The (010) surface of CrCoCu in Imm2 (8.7 Å film) was studied in LDA (remark: doubtful), where its computed band gap equals 0.00 eV.
monoclinic Mo4S5TeSe2 in Pm was studied in PBE+D3(BJ), where its computed band gap equals 0.45 eV.